a-InGaZnO4, Ga atom (bonded to 4 O; 3.22 Å from the defect) at interstitial H (charge +1; as a hydroxyl; nearest metals Zn at 2.5 Å, Zn at 2.5 Å, In at 2.6 Å, In at 2.8 Å and In at 3.1 Å) by LAK on r2SCAN geometries (remark: such values missed their lab check; a learned potential made the glass; includes a lasting rearrangement of the glass) => ⁷¹Ga NMR quadrupolar coupling parameter C_Q 13.3 MHz
amorphous In-Ga-Zn oxide (In:Ga:Zn = 2:3:1), Ga atom (bonded to 4 O; to 5 O without the defect; 2.46 Å from the defect) at an O vacancy holding two H (charge +2; as one H on metal and a hydroxyl; the missing O was bonded to 1 In and 2 Ga; nearest metals Ga at 2.0 Å, In at 2.0 Å, Ga at 2.5 Å, Zn at 3.5 Å and Ga at 3.5 Å) by DFT (r2SCAN) (remark: such values missed their lab check; a learned potential made the glass) => ⁷¹Ga NMR quadrupolar coupling parameter C_Q 11.9 MHz, ηQ 0.76
a-InGaZnO (In:Ga:Zn = 1:3:6), Ga atom (bonded to 4 O; 3.05 Å from the defect) at an O vacancy (charge 0; the missing O was bonded to 1 Ga and 3 Zn; nearest metals Zn at 2.1 Å, Zn at 2.1 Å, Zn at 2.5 Å, Ga at 2.6 Å and Ga at 3.1 Å) by DFT (r2SCAN) (remark: such values missed their lab check; a learned potential made the glass) => ⁷¹Ga NMR quadrupolar coupling parameter C_Q 23.8 MHz, ηQ 0.42
a-InGaZnO (In:Ga:Zn = 2:2:1), Ga atom (bonded to 5 O at 1.87 to 2.24 Å), melt-quench model no. 2, without defects by r2SCAN with semicore states (remark: such values missed their lab check; a learned potential made the glass) => ⁷¹Ga NMR quadrupolar coupling parameter C_Q -24.9 MHz
a-InGaZnO (In:Ga:Zn = 1:2:1), Ga atom (bonded to 4 O; 2.20 Å from the defect) at an O vacancy holding one H (charge +1; as H on metal; the missing O was bonded to 3 In and 1 Ga; nearest metals In at 1.9 Å, In at 2.5 Å, In at 2.6 Å, Ga at 2.7 Å and Zn at 3.0 Å) by LAK on r2SCAN geometries (remark: such values missed their lab check; a learned potential made the glass; includes a lasting rearrangement of the glass) => ⁷¹Ga NMR quadrupolar coupling parameter C_Q -21.2 MHz
a-Ga2O3, Ga atom (bonded to 5 O; 1.98 Å from the defect) at an O vacancy holding one H (charge +1; as H on metal; the missing O was bonded to 3 Ga; nearest metals Ga at 1.8 Å, Ga at 2.0 Å, Ga at 2.3 Å, Ga at 3.1 Å and Ga at 3.2 Å) by LAK on r2SCAN geometries (remark: such values missed their lab check; a learned potential made the glass) => ⁷¹Ga NMR quadrupolar coupling parameter C_Q -27.5 MHz
non-crystalline Ga-Zn oxide of metal composition Ga:Zn = 5:1, Ga atom (bonded to 4 O; 3.83 Å from the defect) at an O vacancy holding one H (charge +1; as H on metal; the missing O was bonded to 2 Ga and 1 Zn; nearest metals Ga at 1.9 Å, Ga at 2.0 Å, Ga at 3.2 Å, Ga at 3.3 Å and Zn at 3.5 Å) by LAK on r2SCAN geometries (remark: such values missed their lab check; a learned potential made the glass) => ⁷¹Ga NMR quadrupolar coupling parameter C_Q 19.4 MHz
non-crystalline Ga-Zn oxide of metal composition Ga:Zn = 2:1, Ga atom (bonded to 4 O; 3.31 Å from the defect) at an O vacancy holding one H (charge +1; as H on metal; the missing O was bonded to 2 Ga and 1 Zn; nearest metals Ga at 1.8 Å, Zn at 2.2 Å, Ga at 2.8 Å, Ga at 3.1 Å and Ga at 3.3 Å) by LAK on r2SCAN geometries (remark: such values missed their lab check; a learned potential made the glass) => ⁷¹Ga NMR quadrupolar coupling parameter C_Q -15.8 MHz
a-InGaZnO (In:Ga:Zn = 2:1:1), Ga atom (with a share of the trapped electrons; neighbours O at 1.83, 1.87 and 1.89 Å; nearest metal In at 2.62 Å; 4.23 Å from the defect) at interstitial H (charge -1; as a hydroxyl; nearest metals In at 2.8 Å, In at 2.8 Å, In at 2.9 Å, In at 3.0 Å and In at 3.1 Å) by DFT (r2SCAN) (remark: such values missed their lab check; a learned potential made the glass; it may ionize in a larger cell; metals trap two of the electrons, and in HSE06 such forms are almost never as stable as charge +1; includes a lasting rearrangement of the glass) => ⁷¹Ga NMR quadrupolar coupling parameter C_Q 14.3 MHz, ηQ 0.60
a-InGaZnO (In:Ga:Zn = 1:3:2), Ga atom (bonded to 4 O at 1.82 to 1.86 Å) (the lower in coupling of 2 such), melt-quench model no. 4, without defects by r2SCAN with semicore states (remark: such values missed their lab check; a learned potential made the glass) => ⁷¹Ga NMR quadrupolar coupling parameter C_Q 9.1 MHz
non-crystalline In-Ga oxide of metal composition In:Ga = 1:1, Ga atom (bonded to 4 O; 2.80 Å from the defect) at an O vacancy holding one H (charge +1; as H on metal; the missing O was bonded to 1 In and 2 Ga; nearest metals Ga at 1.7 Å, In at 2.2 Å, Ga at 2.8 Å, In at 3.4 Å and Ga at 3.6 Å) by DFT (r2SCAN) (remark: such values missed their lab check; a learned potential made the glass; includes a lasting rearrangement of the glass) => ⁷¹Ga NMR quadrupolar coupling parameter C_Q -27.5 MHz, ηQ 0.28
amorphous In-Ga oxide (In:Ga = 1:5), Ga atom (bonded to 4 O; 2.94 Å from the defect) at interstitial H (charge +1; as a hydroxyl; nearest metals Ga at 2.4 Å, Ga at 2.5 Å, In at 2.5 Å, Ga at 2.8 Å and Ga at 2.9 Å) by LAK on r2SCAN geometries (remark: such values missed their lab check; a learned potential made the glass) => ⁷¹Ga NMR quadrupolar coupling parameter C_Q 19.9 MHz